First-principles data

According to RPBE ΔSCF on r²SCAN+rVV10 geometries, an N atom (in a molecule with no bond to the surface; bonded to N and C) of intact adsorbed benzotriazole on Ru(0001) with 1 ML of H in fcc sites (0.99 nm⁻² coverage) (remark: not checked against measurements; a charge-transfer final state, so the main line may lie higher) has a core-level N 1s binding-energy shift (relative to N bonded to N and C in gaseous benzotriazole, after adding the adsorbate-free surface's work function) of -1.50 eV.

According to r²SCAN ΔSCF on r²SCAN+rVV10 geometries, an N atom (in C6H17HfN2S; bonded to 2 C and Hf; one of 2 alike) of the adsorbed product of the step O-Hf(NEtMe)3* + H2S → O-Hf(NEtMe)2(SH)* + HNEtMe (earlier: Hf(NEtMe)4 binds at O-H and loses NEtMe as HNEtMe) on (101) surface of α-cristobalite SiO2 with a single-silanol density of 4.9 nm⁻² (0.61 nm⁻² coverage) (remark: not checked against measurements; the product may have lower forms) has a N 1s core-level shift relative to N bonded to 2 C and one Hf in gas-phase Hf(NEtMe)4 of 0.01 eV, an initial-state term ΔE_init of the N 1s binding-energy shift from N with 2 C and one Hf as nearest neighbours in Hf(NEtMe)4 vapour of 0.57 eV and a N 1s BE shift due to core-hole screening, relative to N coordinated by 2 C and Hf in gas-phase TEMAH of -0.56 eV.

At the HSE06 ΔSCF on r²SCAN+rVV10 geometries level, an N atom (in C4H12N2Si; bonded to 2 C and Si; N-C 1.45 Å, N-Si 1.71 Å) of the adsorbed product of the step N-SiH(NMe2)2* + H → N-SiH(NMe2)(NMeCH2)* + H2 (earlier: SiH(NMe2)3 binds at N-H and loses NMe2 as HNMe2) on β-Si3N4(0001) (6.0 NH2/nm², 6.0 NH/nm²) (0.67 nm⁻² coverage) (remark: not checked against measurements; the product may have lower forms) shows a shift in nitrogen 1s binding energy from that of nitrogen bonded to 2 C and Si in tris(dimethylamino)silane vapour of -1.10 eV.

At the PBEsol ΔSCF on HSE06 geometries level, an N atom (bonded to 4 Ga at 1.88 to 2.03 Å; 2.9 Å from the defect's centre; 3.2 Å into the GaN from the interface at the N face (000-1) of GaN) at interstitial H (charge +1; 5.2 Å into the GaN from the interface at the N face (000-1) of GaN) in a stack of Si3N4 on the polar faces of GaN (remark: atoms' shifts narrowly missed their lab check; one small model of the interface) shows a N 1s XPS chemical shift relative to the average binding energy inside defect-free GaN of 0.78 eV, an initial-state contribution to the N 1s core-level shift relative to the mean line position inside defect-free GaN of 0.79 eV and a N 1s CLS, final-state term (zero at the mean line inside defect-free GaN) of -0.01 eV.

At the r²SCAN ΔSCF on HSE06 geometries level, an N atom (bonded to 2 Si at 1.73 to 1.76 Å and 1 P at 1.76 Å; bonded to the added P; 1.9 Å into the amorphous Si3N4 from the interface) at a Si dangling bond (backed by three N) with P in place of the Si (charge 0; 2.1 Å into the amorphous Si3N4 from the interface) in a stack of SiO2/Si3N4 interface (remark: atoms' shifts narrowly missed their lab check; one small model of the interface) shows a nitrogen 1s binding energy minus its average over the interior of the amorphous Si3N4 lacking the defect of 0.45 eV.

At the PBEsol ΔSCF on r²SCAN+rVV10 geometries level, an N atom (in C6H18N3Ta; bonded to 2 C and Ta; N-C 1.44 Å, N-Ta 2.08 Å; one of 2 alike) of the adsorbed product of the step O-H* + O-Ta(NMe2)4* → (O)2Ta(NMe2)3* + HNMe2 (earlier: Ta(NMe2)5 binds at O-H and loses NMe2 as HNMe2) on La2O3(0001) (hexagonal, hydroxylated, 10.0 OH/nm²) (0.83 nm⁻² coverage) (remark: not checked against measurements; one of several forms of this termination; the surface is metastable, as it has a lower form; the product may have lower forms; a little less sure, as it converged slowly) shows a ΔBE(N 1s) referenced to N with 2 C neighbors and one Ta neighbor in gaseous Ta(NMe2)5, 5-atom average of -2.11 eV.

According to PBEsol ΔSCF on r²SCAN+rVV10 geometries, an N atom (in C12H29N3Ta; bonded to C and Ta, and to Hf of the surface) of the adsorbed product of the step O-H* + Ta(NtBu)(NEt2)3 → O-Ta(NtBu)(NEt2)2* + HNEt2 on hydroxylated m-HfO2(-111) with terminal and bridging OH coverages of 2.3 and 2.3 nm⁻² (0.76 nm⁻² coverage) (remark: not checked against measurements; the product may have lower forms) has a core-level N 1s binding-energy shift (relative to N bonded to C and Ta in gaseous Ta(NtBu)(NEt2)3) of -0.14 eV.

According to RPBE ΔSCF on r²SCAN+rVV10 geometries, an N atom (bonded to 2 C and Si; one of 3 alike) of intact adsorbed SiH(NMe2)3 on uncovered (111) face of copper (1.14 nm⁻² coverage) (remark: not checked against measurements; the hole is probably overscreened in this small cell) has a ΔBE(N 1s) vs. N bonded to 2 C and Si in SiH(NMe2)3(g) (adsorbate-free surface work function added) of -0.17 eV.